Simulation summary

monoclinic ZnGa2TeO6 in C2/c by DFT-r2SCAN => density-of-states mass of conduction electrons 1.3 m_0, electron effective density of states (Nc) at 300 K 3.9e+19 cm⁻³, spacing of the two lowest CBs 1.24 eV, mh 3.9 m_0, hole DOS mass mdh 8.5 m_0, valence-band effective DOS at 300 K 6.2e+20 cm⁻³
orthorhombic LaMo2F11 in Ibam by r2SCAN+U => net magnetization 0.00 μB per atom
SnO(SeO3) in Ima2 by DFT-r2SCAN => V/N 14.5 Å^3/atom
T-GdTaO4 by DFT-r2SCAN => electron effective mass m* 6.10 m_0
DyAg5F8 in I-4 by DFT-HSE06 (remark: 4f levels left out) => computed min. direct gap 2.71 eV
tetragonal YCu12 in I4/mmm by DFT-r2SCAN => rigidity modulus 49.8 GPa, Young's modulus E 134 GPa, Poisson's ratio 0.34, crystal density 8.43 g/cm³, K 139 GPa, universal anisotropic index 0.49
monoclinic Sr(BrO3)2·H2O in C2/c by DFT-r2SCAN => H NQCC (absolute value) 0.265 MHz, max. NQR freq. (H) 0.206 MHz, Vzz at the Br nucleus -45.9 ×10²¹ V/m², electric field gradient asymmetry η at the bromine nucleus 0.06, Br NQCC (absolute value) 343 MHz, max. NQR freq. (Br) 172 MHz
Ti5Co4Cu in P4/mmm by DFT-r2SCAN => volume scaling exponent of the magnetic moment 1.93, K 155 GPa
tetragonal HfFeIr4Zn2 in P4/mmm by DFT-r2SCAN => ratio of absorption cross-section to particle volume for a small sphere suspended in water at wavelengths of 400 to 700 nm 9.2 μm²/μm³, ratio of absorption cross-section to particle volume for a small sphere suspended in water at wavelengths of 700 to 1350 nm 3.1 μm²/μm³
monoclinic C6H4Cl3N in P2_1 by r2SCAN+rVV10 => Bader volume averaged over C sites 9.3 Å^3, Bader volume averaged over H sites 4.9 Å^3, Bader volume averaged over N sites 15.7 Å^3, Bader volume averaged over Cl sites 28.8 Å^3
trigonal Ac2O3 in P-3m1 by DFT-r2SCAN => r2SCAN gap without SOC 4.08 eV
C24H38N4NiO4P2S4 in P-1 by r2SCAN+rVV10 => net magnetization 0.03 μB per atom
monoclinic Sr2InIrO6 in C2/m by DFT-HSE06 => computed band gap Eg 1.39 eV
MgScAlS4 in Imma by DFT-r2SCAN => electron effective mass m* 0.47 m_0
triclinic Cr(O2)F4 in P-1 by r2SCAN+rVV10 => stiffness coefficient c44 3.5 GPa, stiffness coefficient c55 3.3 GPa, stiffness coefficient c66 8.3 GPa, stiffness coefficient c14 0.8 GPa, stiffness coefficient c15 -0.3 GPa, stiffness coefficient c16 0.2 GPa
monoclinic USnSe4 in C2/m by r2SCAN+rVV10 => Sn–Se nearest-neighbor distance 2.78 angstrom, U–Se nearest-neighbor distance 2.79 angstrom
monoclinic CuCrTiS4 in P2 by DFT-HSE06 => computed min. direct gap 1.10 eV
orthorhombic Ca4PdCu3 in Pmm2 by DFT-r2SCAN => N_3d(EF) of Ca in states/(eV·Ca atom) 0.34, N_4d(EF) of Pd in states/(eV·Pd atom) 0.088, N_3d(EF) of Cu in states/(eV·Cu atom) 0.049
La2NiPd3Al4 in P-4m2 by DFT-r2SCAN => formation enthalpy -0.79 eV per atom
orthorhombic TiNiPd2Pt2 in Pmc2_1 by DFT-r2SCAN => Bader volume averaged over Ti sites 8.8 Å^3, Bader volume averaged over Ni sites 11.4 Å^3, Bader volume averaged over Pd sites 15.0 Å^3, Bader volume averaged over Pt sites 17.8 Å^3
monoclinic BaScO(AsO4) in C2/c by DFT-r2SCAN => formation enthalpy -2.73 eV per atom
monoclinic Zr2Se2S in C2/m by DFT-r2SCAN => CIE L* 55, redness (a*) 9, b* value 0.00, CIELAB chroma 9
YIrGe in P4/nmm by DFT-r2SCAN => electronic density of states at the Fermi level N(EF) 0.40 per eV per atom
NaV2Se3S in Pm by DFT-r2SCAN => net magnetization 0.43 μB per atom